We ran DFT-PBEsol on indium diffusion along the (11-21)[1-100] symmetric tilt grain boundary in hexagonal close-packed ruthenium (remark: the same calculation in r2SCAN missed its lab check) and found that its migration barrier of the pair of substitutional In and a vacancy on Ru sites (along [1-100]) is 1.94 eV and its migration barrier of the pair of substitutional In and a vacancy on Ru sites (along [11-2-6]) is 1.94 eV.